{"formula": "FeF2", "sg": "I-42d", "xc": "r²SCAN+U", "site magnetic moment (max.) [μ_B]": 3.36, "net magnetization [T]": 0.00, "ferromagnetic stabilization energy relative to the lowest competing magnetic order [meV per magnetic atom]": -19, "experiment": "FeF2 (P42/mnm): ordered moment 4 μB (for Fe, 23 K); FeF2 (amorphous): saturation moment per atom 1.3 μB (film, approximate; saturated at high field, below 21 K, magnetization)"}
{"formula": "Li2OsVO6", "sg": "R3", "xc": "r²SCAN", "site magnetic moment (max.) [μ_B]": 1.01, "net magnetization [T]": 0.00, "ferromagnetic stabilization energy relative to the lowest competing magnetic order [meV per magnetic atom]": -114}
{"formula": "MnCrCl6", "sg": "C2", "xc": "r²SCAN+U", "site magnetic moment (max.) [μ_B]": 3.81, "net magnetization [T]": 0.00, "ferromagnetic stabilization energy relative to the lowest competing magnetic order [meV per magnetic atom]": -2}
{"formula": "Fe4NiZnB4", "sg": "Pmm2", "xc": "r²SCAN", "site magnetic moment (max.) [μ_B]": 2.16, "net magnetization [T]": 0.00, "unsigned degree of spin polarisation at EF [%]": 0.0, "ferromagnetic stabilization energy relative to the lowest competing magnetic order [meV per magnetic atom]": -9}
{"formula": "Co2OI2", "sg": "I4/mmm", "xc": "r²SCAN+U+rVV10", "site magnetic moment (max.) [μ_B]": 2.46, "net magnetization [T]": 0.00, "ferromagnetic stabilization energy relative to the lowest competing magnetic order [meV per magnetic atom]": -38}
{"formula": "NaYVO4", "sg": "P-421m", "xc": "r²SCAN+U", "site magnetic moment (max.) [μ_B]": 0.70, "net magnetization [T]": 0.00, "ferromagnetic stabilization energy relative to the lowest competing magnetic order [meV per magnetic atom]": -49}
{"formula": "Ag2MnSnTe4", "sg": "I-42m", "xc": "r²SCAN", "site magnetic moment (max.) [μ_B]": 4.38, "net magnetization [T]": 0.00, "ferromagnetic stabilization energy relative to the lowest competing magnetic order [meV per magnetic atom]": -14}
{"formula": "Li4NiWO6", "sg": "C2", "xc": "GGA-PBE", "site magnetic moment (max.) [μ_B]": 1.54, "net magnetization [T]": 0.22, "ferromagnetic stabilization energy relative to the lowest competing magnetic order [meV per magnetic atom]": 0.0}
{"formula": "NaMnCr3S6", "sg": "C2", "xc": "r²SCAN", "site magnetic moment (max.) [μ_B]": 4.38, "net magnetization [T]": 0.83, "ferromagnetic stabilization energy relative to the lowest competing magnetic order [meV per magnetic atom]": 9}
{"formula": "Ra2Fe2OS2F2", "sg": "I4/mmm", "xc": "r²SCAN", "site magnetic moment (max.) [μ_B]": 3.29, "net magnetization [T]": 0.00, "ferromagnetic stabilization energy relative to the lowest competing magnetic order [meV per magnetic atom]": -39}
{"formula": "Sc2FeGa8", "sg": "P4/mmm", "xc": "r²SCAN", "site magnetic moment (max.) [μ_B]": 1.87, "net magnetization [T]": 0.00, "unsigned degree of spin polarisation at EF [%]": 0.0, "ferromagnetic stabilization energy relative to the lowest competing magnetic order [meV per magnetic atom]": -161}
{"formula": "Nb3Mn3Ge2As", "sg": "P-62m", "xc": "GGA-PBE", "site magnetic moment (max.) [μ_B]": 2.31, "unsigned degree of spin polarisation at EF [%]": 8}
{"formula": "CaYCrO4", "sg": "Cmc21", "xc": "r²SCAN+U", "site magnetic moment (max.) [μ_B]": 2.32, "net magnetization [T]": 0.00, "ferromagnetic stabilization energy relative to the lowest competing magnetic order [meV per magnetic atom]": -71}
{"formula": "La2NiMnO6", "sg": "P21/c", "xc": "r²SCAN+U", "site magnetic moment (max.) [μ_B]": 2.99, "unsigned degree of spin polarisation at EF [%]": 100, "ferromagnetic stabilization energy relative to the lowest competing magnetic order [meV per magnetic atom]": 18, "experiment": "La2NiMnO6 (double perovskite): ordered moment 3 μB (ceramic, for Mn, neutron diffraction)"}
{"formula": "ScNi2Be3", "sg": "P6/mmm", "xc": "r²SCAN", "remark": "the magnetic order is undecided", "site magnetic moment (max.) [μ_B]": 0.08, "net magnetization [T]": 0.06, "unsigned degree of spin polarisation at EF [%]": 18, "ferromagnetic stabilization energy relative to the lowest competing magnetic order [meV per magnetic atom]": 1.4}
{"formula": "Sr3MnAsF5", "sg": "P4/nmm", "xc": "r²SCAN+U", "site magnetic moment (max.) [μ_B]": 4.21, "net magnetization [T]": 0.00, "ferromagnetic stabilization energy relative to the lowest competing magnetic order [meV per magnetic atom]": -350.2}